Relaxed structures from a DFT study of Nb at the coincidence interface of Cu(111) with N-terminated TiN(111)

They can include metastable forms and reference structures, such as a clean host or a free molecule. Learned potentials proposed many of the starting structures, and made any amorphous part.

A periodic cell (Cu83N36NbTi27), relaxed in r2SCAN with the first 30 atoms held:
147
Lattice="7.5849 4.3791 0 -7.5849 4.3791 0 0 0 22.9093" pbc="T T T"
Ti -0.851 1.461 18.439
Ti -3.37 2.925 18.439
Ti 1.687 2.925 18.439
Ti -5.907 4.39 18.439
Ti -0.851 4.391 18.439
Ti 4.206 4.391 18.439
Ti -3.379 5.839 18.439
Ti 1.677 5.84 18.439
Ti -0.841 7.304 18.439
N -5.062 2.926 19.383
N -0.005 2.925 19.383
N 5.052 2.926 19.383
N -0.005 0.006 19.515
N -2.533 1.466 19.525
N 2.523 1.466 19.525
N -2.533 4.385 19.515
N 2.523 4.385 19.515
N -0.005 5.845 19.525
Cu -1.255 0.756 21.129
Cu -2.557 2.927 21.129
Cu 2.499 2.927 21.129
Cu -6.315 5.093 21.129
Cu -3.784 5.135 21.129
Cu -1.259 5.093 21.129
Cu 1.273 5.135 21.129
Cu 3.798 5.093 21.129
Cu -0.029 7.306 21.129
Cu -5.062 2.926 21.278
Cu -0.005 2.925 21.278
Cu 5.052 2.926 21.278
Cu -1.374 2.191 0.299
Cu 1.172 2.179 0.315
Cu 3.683 2.194 0.297
Cu -5.148 4.393 0.308
Cu -2.625 4.381 0.263
Cu -0.09 4.393 0.307
Cu 2.432 4.38 0.262
Cu 4.965 4.394 0.308
Cu 7.487 4.381 0.261
Cu -1.353 6.557 0.315
Cu 1.157 6.572 0.301
Cu 3.702 6.561 0.316
Cu -1.455 3.65 2.344
Cu 3.601 3.654 2.346
Cu -2.72 5.836 2.346
Cu 1.072 8.032 2.347
Cu -0.189 1.453 2.351
Cu 2.342 1.461 2.362
Cu 1.08 3.65 2.351
Cu 6.137 3.649 2.351
Cu -3.977 3.652 2.353
Cu -0.185 5.837 2.365
Cu 2.341 5.833 2.351
Cu 4.869 5.838 2.365
Cu 0.992 0.728 4.41
Cu -2.806 2.919 4.403
Cu -0.274 2.916 4.401
Cu 2.253 2.919 4.402
Cu 4.778 2.921 4.402
Cu -4.07 5.109 4.406
Cu -1.543 5.108 4.399
Cu 0.994 5.101 4.408
Cu 3.52 5.105 4.417
Cu 6.045 5.103 4.407
Cu -0.276 7.294 4.402
Cu 2.254 7.295 4.402
Cu -1.631 2.184 6.444
Cu -2.9 4.377 6.444
Cu 7.231 4.37 6.448
Cu 0.897 6.552 6.445
Cu 0.906 2.189 6.464
Cu 3.418 2.189 6.458
Cu -5.412 4.372 6.469
Cu -0.362 4.377 6.453
Cu 2.17 4.364 6.464
Cu 4.698 4.373 6.487
Cu -1.637 6.572 6.451
Cu 3.432 6.561 6.466
Cu -0.453 1.449 8.472
Cu -4.214 3.629 8.539
Cu -1.734 3.649 8.474
Cu 0.824 3.653 8.542
Cu 5.913 3.652 8.542
Cu -3.002 5.836 8.488
Cu -0.495 5.85 8.505
Cu 2.072 5.816 8.491
Cu 4.607 5.848 8.543
Cu 0.831 7.98 8.492
Cu 2.052 1.456 8.557
Cu 3.332 3.62 8.556
Cu -0.603 2.901 10.429
Cu 0.629 0.591 10.479
Cu 4.617 2.896 10.494
Cu -4.333 5.079 10.524
Cu -1.849 5.061 10.52
Cu 3.259 5.109 10.514
Cu 0.651 5.203 10.489
Cu 2.059 7.281 10.499
Cu 5.75 5.107 10.555
Cu -0.523 7.263 10.743
Cu -3.051 2.896 10.789
Nb 1.886 2.907 11.065
N -2.482 1.457 12.292
N 0.131 2.916 12.258
N -7.537 4.391 12.298
N -2.481 4.381 12.288
N 2.595 4.36 12.273
N 0.052 5.831 12.294
N -4.986 5.855 12.285
N -5.004 2.922 12.351
N -2.5 7.3 12.367
Ti -1.599 2.92 13.32
Ti 5.944 4.386 13.32
Ti -1.64 5.835 13.308
Ti 0.895 7.303 13.3
Ti 0.878 1.423 13.417
Ti -4.171 4.391 13.38
Ti 0.875 4.416 13.41
Ti 3.411 5.829 13.375
Ti 3.47 2.923 13.485
N -3.32 2.921 14.648
N -0.81 1.463 14.659
N 1.719 2.922 14.673
N -5.862 4.371 14.671
N -0.81 4.382 14.657
N 4.259 4.396 14.683
N -3.324 5.828 14.683
N 1.722 5.85 14.669
N -0.805 7.3 14.664
Ti -2.494 1.455 15.879
Ti 2.548 1.472 15.916
Ti -5.041 2.924 15.885
Ti 0.042 2.923 15.902
Ti -7.552 4.387 15.883
Ti -2.492 4.391 15.879
Ti 2.548 4.374 15.915
Ti 0.032 5.839 15.881
Ti -2.506 7.302 15.895
N 0.855 1.461 17.126
N -1.673 2.924 17.112
N 3.388 2.925 17.129
N -4.193 4.381 17.114
N 0.855 4.388 17.124
N 5.918 4.387 17.12
N -1.667 5.841 17.12
N 3.391 5.847 17.114
N 0.857 7.302 17.118

A periodic cell (Cu83N36NbTi27), relaxed in r2SCAN with the first 30 atoms held:
147
Lattice="7.5849 4.3791 0 -7.5849 4.3791 0 0 0 22.9093" pbc="T T T"
Ti -0.851 1.461 18.439
Ti -3.37 2.925 18.439
Ti 1.687 2.925 18.439
Ti -5.907 4.39 18.439
Ti -0.851 4.391 18.439
Ti 4.206 4.391 18.439
Ti -3.379 5.839 18.439
Ti 1.677 5.84 18.439
Ti -0.841 7.304 18.439
N -5.062 2.926 19.383
N -0.005 2.925 19.383
N 5.052 2.926 19.383
N -0.005 0.006 19.515
N -2.533 1.466 19.525
N 2.523 1.466 19.525
N -2.533 4.385 19.515
N 2.523 4.385 19.515
N -0.005 5.845 19.525
Cu -1.255 0.756 21.129
Cu -2.557 2.927 21.129
Cu 2.499 2.927 21.129
Cu -6.315 5.093 21.129
Cu -3.784 5.135 21.129
Cu -1.259 5.093 21.129
Cu 1.273 5.135 21.129
Cu 3.798 5.093 21.129
Cu -0.029 7.306 21.129
Cu -5.062 2.926 21.278
Cu -0.005 2.925 21.278
Cu 5.052 2.926 21.278
Cu -0.002 0.006 0.262
Cu -1.283 2.193 0.31
Cu 1.262 2.185 0.309
Cu 3.776 2.195 0.308
Cu -5.056 4.393 0.309
Cu -2.538 4.386 0.262
Cu 0.002 4.396 0.31
Cu 2.523 4.38 0.262
Cu 5.056 4.396 0.31
Cu -1.264 6.561 0.31
Cu 1.244 6.574 0.31
Cu 3.794 6.563 0.31
Cu -1.281 3.662 2.344
Cu 6.328 3.66 2.344
Cu 2.521 5.83 2.345
Cu -2.535 1.465 2.375
Cu -0.009 1.463 2.356
Cu 2.522 1.465 2.357
Cu -6.328 3.654 2.357
Cu -3.795 3.653 2.355
Cu 1.26 3.656 2.355
Cu 3.787 3.657 2.356
Cu -2.534 5.841 2.357
Cu -0.006 5.844 2.375
Cu -1.26 0.739 4.423
Cu 1.261 0.736 4.402
Cu -2.537 2.93 4.423
Cu -0.024 2.939 4.394
Cu 2.526 2.926 4.401
Cu 5.076 2.938 4.393
Cu -3.795 5.115 4.402
Cu -1.275 5.119 4.424
Cu 1.262 5.108 4.423
Cu 3.789 5.107 4.424
Cu 0.004 7.31 4.423
Cu 2.527 7.279 4.394
Cu 1.227 2.216 6.426
Cu 3.822 2.215 6.427
Cu -5.058 4.346 6.426
Cu 0.01 0.014 6.482
Cu -1.284 2.204 6.481
Cu -2.546 4.393 6.482
Cu -0.017 4.395 6.479
Cu 2.525 4.369 6.482
Cu 5.069 4.394 6.481
Cu -1.253 6.582 6.48
Cu 1.259 6.557 6.48
Cu 3.789 6.556 6.481
Nb 2.522 1.464 8.548
Cu -1.27 3.662 8.547
Cu 1.246 3.707 8.546
Cu 6.323 3.651 8.547
Cu -2.481 5.832 8.548
Cu 2.518 5.839 8.547
Cu 1.222 7.993 8.546
Cu -2.533 1.464 8.578
Cu -0.067 1.451 8.55
Cu -3.753 3.609 8.551
Cu 3.808 3.713 8.552
Cu -0.005 5.843 8.578
Cu 0.025 2.91 10.498
Cu 5.026 2.906 10.499
Cu -5.065 2.956 10.498
Cu -2.481 2.909 10.644
Cu -1.259 5.119 10.646
Cu 1.246 5.12 10.645
Cu 6.276 5.076 10.645
Cu 3.773 5.166 10.645
Cu -0.005 7.288 10.645
Cu 1.217 0.735 10.706
Cu 2.544 2.957 10.706
Cu -3.783 5.078 10.707
N -0.006 0.008 12.265
N -2.531 1.465 12.274
N 2.526 1.464 12.286
N -2.531 4.381 12.264
N 2.529 4.387 12.264
N -0.002 5.844 12.267
N -5.056 2.926 12.399
N -0.004 2.922 12.399
N 5.052 2.928 12.4
Ti -1.694 2.926 13.342
Ti 0.841 4.388 13.335
Ti 5.9 4.392 13.344
Ti -1.688 5.844 13.335
Ti 3.371 5.84 13.343
Ti 0.838 7.305 13.334
Ti 0.841 1.464 13.363
Ti 3.365 2.926 13.363
Ti -4.215 4.389 13.365
N -0.85 1.465 14.667
N -3.372 2.923 14.667
N 1.681 2.927 14.668
N -5.904 4.383 14.668
N -0.848 4.388 14.663
N 4.211 4.388 14.667
N -3.373 5.845 14.668
N 1.68 5.842 14.663
N -0.843 7.304 14.664
Ti -0.002 0.006 15.891
Ti -2.532 1.465 15.892
Ti 2.525 1.466 15.898
Ti -5.062 2.927 15.894
Ti -0.001 2.925 15.894
Ti 5.052 2.923 15.893
Ti -2.532 4.387 15.892
Ti 2.523 4.384 15.892
Ti -0.004 5.844 15.893
N 0.839 1.464 17.121
N -1.692 2.924 17.118
N 3.365 2.926 17.121
N -4.217 4.386 17.121
N 0.839 4.388 17.119
N 5.895 4.388 17.118
N -1.687 5.844 17.12
N 3.369 5.844 17.118
N 0.836 7.304 17.119

A periodic cell (Cu83N36NbTi27), relaxed in r2SCAN with the first 30 atoms held:
147
Lattice="7.5849 4.3791 0 -7.5849 4.3791 0 0 0 22.9093" pbc="T T T"
Ti -0.851 1.461 18.439
Ti -3.37 2.925 18.439
Ti 1.687 2.925 18.439
Ti -5.907 4.39 18.439
Ti -0.851 4.391 18.439
Ti 4.206 4.391 18.439
Ti -3.379 5.839 18.439
Ti 1.677 5.84 18.439
Ti -0.841 7.304 18.439
N -5.062 2.926 19.383
N -0.005 2.925 19.383
N 5.052 2.926 19.383
N -0.005 0.006 19.515
N -2.533 1.466 19.525
N 2.523 1.466 19.525
N -2.533 4.385 19.515
N 2.523 4.385 19.515
N -0.005 5.845 19.525
Cu -1.255 0.756 21.129
Cu -2.557 2.927 21.129
Cu 2.499 2.927 21.129
Cu -6.315 5.093 21.129
Cu -3.784 5.135 21.129
Cu -1.259 5.093 21.129
Cu 1.273 5.135 21.129
Cu 3.798 5.093 21.129
Cu -0.029 7.306 21.129
Cu -5.062 2.926 21.278
Cu -0.005 2.925 21.278
Cu 5.052 2.926 21.278
Cu -1.399 2.039 0.291
Cu 1.148 2.024 0.31
Cu -5.173 4.239 0.333
Cu -2.652 4.227 0.261
Cu -0.118 4.238 0.326
Cu 2.404 4.228 0.263
Cu 4.937 4.24 0.329
Cu -3.925 6.419 0.291
Cu -1.381 6.404 0.311
Cu 1.13 6.419 0.291
Cu 3.676 6.405 0.31
Cu -0.125 8.608 0.262
Cu -0.242 1.146 2.342
Cu -1.507 3.341 2.348
Cu 3.549 3.343 2.349
Cu -2.77 5.522 2.341
Cu 2.286 5.526 2.342
Cu 1.019 7.725 2.349
Cu -4.026 3.339 2.366
Cu 1.029 3.338 2.36
Cu -5.294 5.536 2.378
Cu -0.237 5.532 2.368
Cu 4.816 5.537 2.376
Cu -1.502 7.722 2.362
Cu -2.876 2.466 4.43
Cu -0.348 2.458 4.402
Cu 2.18 2.469 4.426
Cu -4.137 4.65 4.419
Cu -1.609 4.643 4.405
Cu 0.918 4.644 4.41
Cu -6.67 4.656 4.411
Cu 3.44 4.652 4.409
Cu 5.971 4.656 4.414
Cu -2.877 6.834 4.395
Cu -0.349 6.84 4.406
Cu 2.177 6.84 4.397
Cu 4.603 3.767 6.445
Cu -1.723 5.944 6.446
Cu 0.802 5.946 6.446
Cu -0.457 8.153 6.447
Cu -1.724 1.587 6.481
Cu 0.801 1.589 6.478
Cu -5.517 3.771 6.452
Cu -2.983 3.775 6.491
Cu -0.454 3.754 6.469
Cu 2.068 3.776 6.49
Cu -4.256 5.965 6.467
Cu 3.327 5.966 6.461
Cu -0.595 0.698 8.535
Cu -4.372 2.91 8.521
Cu 3.239 2.906 8.527
Cu -0.583 5.04 8.512
Cu -5.639 5.072 8.507
Cu -3.134 5.107 8.542
Cu 1.932 5.103 8.549
Cu 4.477 5.071 8.493
Cu -1.806 7.231 8.475
Cu 0.697 7.24 8.47
Cu -1.822 2.873 8.584
Cu 0.689 2.868 8.594
Cu -6.99 4.14 10.439
Cu -3.283 1.998 10.492
Cu 1.963 1.987 10.526
Cu 5.524 4.046 10.485
Cu 3.025 4.241 10.528
Cu -2.007 4.262 10.524
Cu -0.621 6.351 10.524
Cu -4.476 4.205 10.619
Cu 0.556 4.19 10.624
Cu 1.862 6.448 10.647
Cu -3.193 6.4 10.654
Nb -0.758 1.829 11.069
N 0.018 0.207 12.262
N 2.557 1.542 12.339
N -2.438 1.612 12.256
N -5.009 3.042 12.281
N 0.051 3.079 12.32
N 5.104 3.052 12.274
N 0.044 5.926 12.316
N -2.498 4.464 12.379
N 2.546 4.483 12.367
Ti 3.404 3.025 13.291
Ti -1.646 5.946 13.288
Ti 3.429 5.946 13.335
Ti 0.864 7.434 13.296
Ti -4.18 4.482 13.366
Ti 0.88 4.49 13.435
Ti 5.921 4.464 13.385
Ti 0.923 1.572 13.457
Ti -1.677 3.071 13.502
N -0.816 7.381 14.649
N -0.819 1.537 14.678
N -3.36 2.994 14.684
N 1.728 3.011 14.692
N -5.881 4.452 14.67
N -0.818 4.486 14.697
N 4.236 4.46 14.659
N -3.346 5.922 14.671
N 1.716 5.944 14.655
Ti 0.009 0.076 15.901
Ti -2.499 1.522 15.91
Ti 2.539 1.532 15.897
Ti -5.034 2.991 15.879
Ti 0.013 2.975 15.927
Ti 5.075 2.987 15.878
Ti -2.503 4.442 15.902
Ti 2.558 4.434 15.886
Ti 0.002 5.913 15.883
N 0.856 1.501 17.129
N -1.679 2.964 17.132
N 3.383 2.965 17.12
N -4.208 4.423 17.123
N 0.855 4.43 17.118
N 5.906 4.418 17.121
N -1.675 5.888 17.122
N 3.378 5.883 17.115
N 0.853 7.342 17.112

A slab (Cu84N36NbTi27, net moment 0.5 μB), relaxed in r2SCAN with the first 30 atoms held:
148
Lattice="7.5849 4.3791 0 -7.5849 4.3791 0 0 0 34.14" pbc="T T F"
Ti -0.851 1.46 12.562
Ti -3.37 2.925 12.562
Ti 1.687 2.925 12.562
Ti -5.908 4.39 12.562
Ti -0.851 4.39 12.562
Ti 4.206 4.39 12.562
Ti -3.38 5.839 12.562
Ti 1.677 5.839 12.562
Ti -0.842 7.304 12.562
N -5.062 2.925 13.506
N -0.005 2.925 13.506
N 5.052 2.925 13.506
N -0.005 0.006 13.638
N -2.534 1.465 13.649
N 2.523 1.465 13.649
N -2.534 4.385 13.638
N 2.523 4.385 13.638
N -0.005 5.844 13.649
Cu -1.256 0.756 15.253
Cu -2.558 2.927 15.253
Cu 2.499 2.927 15.253
Cu -6.316 5.093 15.253
Cu -3.784 5.134 15.253
Cu -1.259 5.093 15.253
Cu 1.273 5.135 15.253
Cu 3.798 5.093 15.253
Cu -0.029 7.306 15.253
Cu -5.062 2.925 15.401
Cu -0.005 2.925 15.401
Cu 5.052 2.925 15.401
Nb -0.849 1.464 5.365
N -0.046 0.076 6.351
N -2.452 1.464 6.351
N -0.046 2.853 6.351
N 2.483 1.464 6.521
N 5.072 2.959 6.521
N -2.514 4.349 6.521
N 2.518 4.394 6.474
N 0.006 5.844 6.474
N 2.517 7.293 6.475
Ti 3.363 2.929 7.32
Ti -4.222 4.379 7.321
Ti 0.847 4.401 7.341
Ti -1.685 5.843 7.321
Ti 3.346 5.844 7.344
Ti 0.848 7.285 7.344
Ti 0.935 1.464 7.571
Ti -1.739 3.008 7.571
Ti 5.846 4.3 7.572
N 1.679 5.842 8.749
N -0.849 1.463 8.829
N -3.385 2.913 8.786
N 1.676 2.938 8.785
N -5.91 4.371 8.786
N -0.834 4.387 8.785
N 4.198 4.396 8.786
N -3.377 5.843 8.82
N -0.832 7.301 8.786
Ti -0.013 0.018 10.047
Ti -2.518 1.465 10.047
Ti 2.532 1.464 10.013
Ti -5.047 2.948 9.973
Ti -0.013 2.91 10.045
Ti 5.047 2.917 10.013
Ti -2.538 4.39 10.012
Ti 2.537 4.359 9.97
Ti -0.033 5.843 9.971
N 0.845 1.465 11.247
N -1.693 2.93 11.247
N 3.363 2.929 11.248
N -4.222 4.379 11.248
N 0.842 4.391 11.225
N 5.892 4.379 11.247
N -1.684 5.843 11.248
N 3.358 5.843 11.225
N 0.841 7.295 11.225
Cu -0.005 0.005 17.306
Cu -2.534 4.383 17.307
Cu 2.523 4.383 17.307
Cu -1.282 2.194 17.353
Cu 1.265 2.183 17.354
Cu 3.775 2.194 17.353
Cu -5.055 4.394 17.353
Cu 0.001 4.395 17.353
Cu 5.058 4.394 17.354
Cu -1.263 6.562 17.353
Cu 1.247 6.573 17.353
Cu 3.793 6.562 17.353
Cu -0.008 1.457 19.408
Cu 2.522 1.463 19.422
Cu -6.33 3.655 19.407
Cu -3.794 3.654 19.408
Cu -1.273 3.655 19.407
Cu 1.263 3.653 19.407
Cu 3.783 3.655 19.407
Cu 6.32 3.653 19.408
Cu -2.536 5.837 19.407
Cu -0.006 5.842 19.422
Cu 2.521 5.837 19.408
Cu 5.05 5.842 19.422
Cu -1.268 0.732 21.479
Cu 1.258 0.731 21.479
Cu -5.061 2.922 21.47
Cu -2.533 2.923 21.479
Cu -0.005 2.922 21.471
Cu 2.523 2.923 21.479
Cu 5.052 2.922 21.47
Cu -3.796 5.111 21.479
Cu -1.27 5.111 21.479
Cu 1.26 5.111 21.479
Cu 3.786 5.111 21.48
Cu -0.005 7.302 21.479
Cu -1.269 2.191 23.542
Cu 1.258 2.191 23.542
Cu 3.788 2.192 23.542
Cu -5.062 4.38 23.542
Cu -2.534 4.38 23.543
Cu -0.006 4.38 23.542
Cu 2.523 4.38 23.543
Cu 5.051 4.38 23.542
Cu 7.579 4.38 23.543
Cu -1.27 6.57 23.542
Cu 1.26 6.57 23.542
Cu 3.786 6.57 23.542
Cu -2.531 1.462 25.601
Cu -0.003 1.462 25.602
Cu 2.526 1.462 25.601
Cu -6.323 3.651 25.602
Cu -3.795 3.651 25.602
Cu -1.267 3.651 25.602
Cu 1.261 3.651 25.602
Cu 3.79 3.651 25.602
Cu 6.318 3.651 25.602
Cu -2.531 5.841 25.602
Cu -0.003 5.841 25.601
Cu 2.526 5.841 25.602
Cu 1.26 0.73 27.643
Cu -2.533 2.92 27.643
Cu -0.005 2.92 27.643
Cu 2.524 2.92 27.643
Cu 5.052 2.92 27.643
Cu -3.797 5.109 27.643
Cu -1.269 5.109 27.643
Cu 1.259 5.11 27.643
Cu 3.788 5.109 27.643
Cu 6.316 5.109 27.643
Cu -0.005 7.299 27.643
Cu 2.524 7.299 27.643

A slab (Cu84N36NbTi27), relaxed in r2SCAN with the first 30 atoms held:
148
Lattice="7.5849 4.3791 0 -7.5849 4.3791 0 0 0 34.14" pbc="T T F"
Ti -0.851 1.46 12.562
Ti -3.37 2.925 12.562
Ti 1.687 2.925 12.562
Ti -5.908 4.39 12.562
Ti -0.851 4.39 12.562
Ti 4.206 4.39 12.562
Ti -3.38 5.839 12.562
Ti 1.677 5.839 12.562
Ti -0.842 7.304 12.562
N -5.062 2.925 13.506
N -0.005 2.925 13.506
N 5.052 2.925 13.506
N -0.005 0.006 13.638
N -2.534 1.465 13.649
N 2.523 1.465 13.649
N -2.534 4.385 13.638
N 2.523 4.385 13.638
N -0.005 5.844 13.649
Cu -1.256 0.756 15.253
Cu -2.558 2.927 15.253
Cu 2.499 2.927 15.253
Cu -6.316 5.093 15.253
Cu -3.784 5.134 15.253
Cu -1.259 5.093 15.253
Cu 1.273 5.135 15.253
Cu 3.798 5.093 15.253
Cu -0.029 7.306 15.253
Cu -5.062 2.925 15.401
Cu -0.005 2.925 15.401
Cu 5.052 2.925 15.401
Nb -1.69 2.924 5.354
N -2.505 1.513 6.342
N -0.06 2.925 6.342
N -2.505 4.336 6.342
N -0.011 0.016 6.481
N 2.518 1.456 6.493
N -5.049 2.925 6.482
N 5.062 2.925 6.494
N 2.519 4.393 6.493
N -0.011 5.834 6.481
Ti 3.366 2.925 7.35
Ti 0.838 7.304 7.335
Ti 0.852 1.437 7.351
Ti -4.25 4.383 7.352
Ti 0.852 4.412 7.351
Ti 5.912 4.358 7.352
Ti 3.335 5.846 7.353
Ti -1.674 5.871 7.352
Ti -1.69 2.925 7.78
N -0.839 1.449 8.821
N -3.393 2.925 8.822
N 1.668 2.925 8.787
N -5.904 4.386 8.768
N -0.839 4.401 8.822
N 4.216 4.398 8.787
N -3.369 5.831 8.787
N 1.68 5.843 8.767
N -0.847 7.304 8.767
Ti -0.015 0.022 9.992
Ti 2.53 1.474 10
Ti -5.04 2.924 9.993
Ti 0.017 2.924 10.045
Ti 5.041 2.924 10
Ti -2.544 4.402 10.046
Ti 2.53 4.375 9.999
Ti -0.015 5.827 9.992
Ti 5.041 5.825 10.046
N 0.844 1.456 11.242
N -1.69 2.924 11.245
N 3.367 2.924 11.234
N -4.23 4.385 11.242
N 0.844 4.392 11.242
N 5.9 4.374 11.242
N 3.356 5.842 11.242
N -1.684 5.854 11.242
N 0.837 7.303 11.222
Cu -0.005 0.006 17.307
Cu -2.533 4.384 17.307
Cu 2.523 4.384 17.307
Cu -1.281 2.195 17.353
Cu 1.265 2.184 17.353
Cu 3.775 2.195 17.353
Cu -5.054 4.395 17.353
Cu 0.002 4.396 17.353
Cu 5.059 4.395 17.353
Cu -1.264 6.563 17.354
Cu 1.246 6.574 17.353
Cu 3.793 6.563 17.353
Cu -2.534 1.465 19.422
Cu -0.007 1.46 19.408
Cu 2.522 1.465 19.422
Cu -6.329 3.657 19.407
Cu -3.793 3.656 19.408
Cu -1.273 3.657 19.407
Cu 1.263 3.655 19.407
Cu 3.784 3.657 19.407
Cu 6.32 3.655 19.407
Cu -2.535 5.839 19.408
Cu -0.006 5.844 19.422
Cu 2.521 5.839 19.408
Cu -1.267 0.735 21.479
Cu 1.259 0.735 21.479
Cu -5.06 2.925 21.47
Cu -2.532 2.926 21.479
Cu -0.004 2.925 21.47
Cu 2.525 2.926 21.479
Cu 5.053 2.925 21.47
Cu -3.796 5.114 21.479
Cu -1.269 5.114 21.479
Cu 1.261 5.114 21.479
Cu 3.787 5.114 21.479
Cu -0.004 7.305 21.479
Cu -0.005 0.005 23.543
Cu -3.797 2.195 23.542
Cu -1.267 2.195 23.542
Cu 1.259 2.195 23.542
Cu 3.789 2.195 23.542
Cu -5.061 4.384 23.542
Cu -2.533 4.384 23.543
Cu -0.004 4.384 23.542
Cu 2.524 4.384 23.543
Cu 5.053 4.383 23.542
Cu -1.269 6.574 23.542
Cu 1.261 6.574 23.542
Cu -2.53 1.466 25.601
Cu -0.001 1.466 25.602
Cu 2.527 1.466 25.601
Cu -6.322 3.656 25.602
Cu -3.794 3.656 25.602
Cu -1.265 3.656 25.602
Cu 1.262 3.655 25.602
Cu 3.791 3.656 25.602
Cu 6.319 3.656 25.602
Cu -2.53 5.845 25.602
Cu -0.002 5.846 25.601
Cu 2.527 5.845 25.602
Cu -1.267 0.735 27.643
Cu 1.261 0.735 27.643
Cu -5.06 2.925 27.643
Cu -2.531 2.925 27.643
Cu -0.003 2.925 27.643
Cu 2.525 2.925 27.643
Cu 5.054 2.925 27.643
Cu -3.796 5.114 27.643
Cu -1.267 5.114 27.642
Cu 1.261 5.114 27.643
Cu 3.789 5.114 27.643
Cu -0.003 7.304 27.643

A slab (Cu83N36NbTi27), relaxed in r2SCAN with the first 30 atoms held:
147
Lattice="7.5849 4.3791 0 -7.5849 4.3791 0 0 0 34.14" pbc="T T F"
Ti -0.851 1.46 12.562
Ti -3.37 2.925 12.562
Ti 1.687 2.925 12.562
Ti -5.908 4.39 12.562
Ti -0.851 4.39 12.562
Ti 4.206 4.39 12.562
Ti -3.38 5.839 12.562
Ti 1.677 5.839 12.562
Ti -0.842 7.304 12.562
N -5.062 2.925 13.506
N -0.005 2.925 13.506
N 5.052 2.925 13.506
N -0.005 0.006 13.638
N -2.534 1.465 13.649
N 2.523 1.465 13.649
N -2.534 4.385 13.638
N 2.523 4.385 13.638
N -0.005 5.844 13.649
Cu -1.256 0.756 15.253
Cu -2.558 2.927 15.253
Cu 2.499 2.927 15.253
Cu -6.316 5.093 15.253
Cu -3.784 5.134 15.253
Cu -1.259 5.093 15.253
Cu 1.273 5.135 15.253
Cu 3.798 5.093 15.253
Cu -0.029 7.306 15.253
Cu -5.062 2.925 15.401
Cu -0.005 2.925 15.401
Cu 5.052 2.925 15.401
N -0.005 0.006 6.502
N -2.534 1.465 6.501
N 2.523 1.465 6.502
N -5.062 2.925 6.501
N -0.005 2.925 6.502
N 5.051 2.925 6.502
N -2.534 4.385 6.502
N 2.523 4.385 6.501
N -0.005 5.844 6.502
Ti 0.838 1.466 7.31
Ti -1.691 2.925 7.309
Ti 3.366 2.925 7.309
Ti -4.219 4.385 7.31
Ti 0.838 4.385 7.309
Ti 5.894 4.385 7.309
Ti -1.691 5.845 7.309
Ti 3.366 5.845 7.309
Ti 0.838 7.304 7.309
N -0.848 1.464 8.846
N -3.375 2.925 8.846
N 1.681 2.925 8.846
N -5.905 4.385 8.846
N -0.848 4.385 8.847
N 4.208 4.385 8.846
N -3.376 5.844 8.846
N 1.68 5.844 8.846
N -0.847 7.304 8.846
Ti -0.005 0.005 9.992
Ti -2.533 1.464 9.992
Ti 2.523 1.464 9.992
Ti -5.061 2.924 9.994
Ti -0.004 2.924 9.994
Ti 5.052 2.924 9.993
Ti -2.533 4.384 9.992
Ti 2.524 4.384 9.992
Ti -0.005 5.844 9.992
N 0.838 1.465 11.236
N -1.69 2.924 11.236
N 3.366 2.925 11.236
N -4.219 4.384 11.236
N 0.838 4.384 11.236
N 5.894 4.384 11.236
N -1.69 5.844 11.236
N 3.366 5.844 11.236
N 0.838 7.303 11.236
Cu -0.007 0.006 17.308
Cu -2.533 4.382 17.308
Cu 2.524 4.384 17.308
Cu -1.28 2.196 17.353
Cu 1.264 2.182 17.355
Cu 3.772 2.197 17.352
Cu -5.054 4.396 17.353
Cu 0 4.395 17.355
Cu 5.057 4.394 17.355
Cu -1.263 6.563 17.354
Cu 1.246 6.571 17.352
Cu 3.791 6.562 17.355
Cu -2.53 1.467 19.419
Cu -0.008 1.459 19.411
Cu 2.522 1.463 19.424
Cu -3.795 3.655 19.409
Cu -1.274 3.656 19.411
Cu 1.262 3.655 19.405
Cu 3.782 3.656 19.41
Cu 6.318 3.654 19.409
Cu -2.541 5.84 19.402
Cu -0.008 5.844 19.424
Cu 2.52 5.837 19.41
Cu 1.254 8.03 19.402
Cu -1.263 0.737 21.483
Cu -2.527 2.928 21.483
Cu -0.002 2.925 21.472
Cu 2.524 2.926 21.479
Cu 5.049 2.929 21.474
Cu -6.324 5.103 21.471
Cu -3.799 5.116 21.484
Cu -1.277 5.12 21.471
Cu 1.261 5.113 21.479
Cu 3.796 5.118 21.469
Cu -0.003 7.3 21.484
Cu 2.527 7.298 21.474
Cu -3.789 2.197 23.541
Cu 1.259 2.178 23.536
Cu -5.064 4.373 23.54
Cu -2.541 4.39 23.543
Cu -0.019 4.391 23.536
Cu 2.537 4.391 23.538
Cu 5.059 4.389 23.541
Cu -1.28 6.576 23.54
Cu -0.003 8.753 23.543
Cu -1.261 2.198 23.556
Cu 3.781 2.198 23.553
Cu 1.26 6.565 23.553
Cu -0.039 1.421 25.625
Cu -1.323 3.646 25.625
Cu 3.841 3.647 25.624
Cu -6.325 3.659 25.612
Cu -3.796 3.652 25.601
Cu 6.315 3.655 25.601
Cu -5.026 5.799 25.62
Cu -2.528 5.841 25.612
Cu 5.047 5.841 25.613
Cu -0.025 5.896 25.62
Cu 2.544 5.893 25.624
Nb 1.258 3.653 25.771
Cu 1.26 0.752 27.657
Cu -2.559 2.903 27.671
Cu -5.065 2.956 27.669
Cu -3.768 5.1 27.667
Cu -1.253 5.105 27.657
Cu 3.772 5.104 27.661
Cu 6.285 5.101 27.671
Cu -2.507 7.284 27.669
Cu -0.002 7.335 27.667
Cu -0.046 2.9 27.838
Cu 2.563 2.899 27.836
Cu 1.258 5.16 27.835
